DFT results

At the LAK level, LaYAl2O6 (space group R32) ((0001) plane strained biaxially by -1%) shows a hole eff. mass (directional harmonic avg.) of 1.701 m_e, a strain-induced change in total energy of 3.577 meV atom⁻¹ and a direction-averaged in-plane stress σ_ip (positive for tension) of -5.011 GPa.
In experiments on InN (P63mc), the Debye temperature is 660 K (calorimetric, fit over narrow temperature range, heat capacity Debye fit). At the WC level, rock-salt InN shows a polycrystalline Poisson's ratio ν (Hill average) of 0.245, a polycrystalline longitudinal sound velocity of 6.055 km/s, an aggregate shear-wave velocity V_S of 3.520 km/s and a Debye temperature (elastic) of 496.2 K.
According to DFT-PBE, CrTaSe4 (space group Cmmm) has a net spin moment of 0.5 μB per atom.
At the DFT-PBEsol level, GeSn2N4 (space group Pm) shows a volume per atom of 15 A^3/atom.
At the rev-vdW-DF2 level, SrFBr (space group P4/nmm) (constrained to the SrFCl lattice) shows a calculated minimum direct band gap of 4.950 eV.
According to PET-OMat-S (machine-learned potential), SrPbCrNbO6 (space group F-43m) ((001) plane strained biaxially by -0.75%) has a strain-induced change in total energy of 1.512 meV atom⁻¹ and a direction-averaged in-plane stress σ_ip (positive for tension) of -2.513 GPa.
At the DFT (LDA) level, BaLaZr2O6 (space group Fm-3m) shows a bulk modulus K of 182 GPa.
At the DFT-PBE level, ZrNbO4 (space group P-4m2) shows a ρ of 6.166 g/cm^3, a ⟨d_NN⟩ of 2.059 Å, a lattice parameter a of 3.594 Å, a unit-cell parameter c of 5.174 Å and an average distance from the Nb site to its 4 nearest neighbors of 2.044 Å.